r2SCAN predicts that Pd3Cu (I4/mmm) has a magnetic moment of 0.17 Bohr magnetons per atom.
r2SCAN+rVV10 shifted to the HSE06 gap gives C20H8N2S4 (P21) a zero-frequency electronic refractive index of 2.16, a high-frequency relative permittivity of 4.66, a real part of the complex refractive index at 589 nm of 2.43, an optical birefringence (λ → ∞) of 0.523, a Δn(589 nm) of 0.825 and an absorption threshold for vertical transitions at α = 1 μm⁻¹ of 2.63 eV.
r2SCAN+rVV10 predicts that C$_{10}$H$_{21}$NO$_{7}$Zn (#2) has a mean Bader effective charge Q$_{B}$ of N of -1.11 e, a mean Bader effective charge Q$_{B}$ of H of 0.13 e, a mean Bader effective charge Q$_{B}$ of Zn of 1.36 e, a mean Bader effective charge Q$_{B}$ of C of 0.57 e and a mean Bader effective charge Q$_{B}$ of O of -1.24 e.
r2SCAN gives MnIr$_{2}$Pt (#123) a magnetic moment of 0.00 Bohr magnetons per atom.
r2SCAN+U predicts that KAgUCl$_{6}$ (#163) has a mean atomic volume of 31.8 Å³/atom.
r2SCAN+rVV10 gives ScVTe$_{2}$O$_{8}$ (#14) an effective mass of electrons in the layer plane of 4.0 m_e, an electron DOS mass m$_{de}$ of 3.0 m_e, a N$_{C}$ (300 K) of 1.3e+20 cm⁻³, a spacing of the two lowest CBs of 0.00 eV, a hole effective mass of 7.9 m_e and an in-plane hole effective mass of 9.5 m_e.
HSE06 gives C14H14BrNO3 (P-1) a computed band gap of 3.38 eV.
r2SCAN predicts that Mg3Ir5B2 (P4/mbm) (remark: elastically unstable) has a stiffness matrix element C$_{11}$ of 187 GPa, a stiffness matrix element C$_{12}$ of 216 GPa, a stiffness matrix element C$_{13}$ of 114 GPa, a stiffness matrix element C$_{33}$ of 433 GPa, a stiffness matrix element C$_{44}$ of 94.6 GPa and a stiffness matrix element C$_{66}$ of 88.0 GPa.
r2SCAN gives Nb$_{3}$CoAl$_{3}$Ge$_{2}$ (#189) an average interband contribution to Im(ε) in the 800–2500 nm range of 40.
r2SCAN predicts that MgHf2In5 (Pbam) has a number of electrons in occupied 5d states per Hf atom of 3.3, a mean energy of the filled hafnium 5d states measured from the Fermi level of -2.36 eV, a number of electrons in occupied 5s states per In atom of 1.1, a mean energy of the filled indium 5s states measured from the Fermi level of -6.30 eV, a number of electrons in occupied 5p states per In atom of 2.2 and a mean energy of the filled indium 5p states measured from the Fermi level of -3.82 eV.
r2SCAN predicts that RhBe (#221) has a DOS at E$_{F}$ of 0.62 per eV per atom.
r2SCAN+rVV10 predicts that SrIn$_{2}$Bi$_{2}$ (#194) has a mean atomic volume of 35.5 Å³/atom.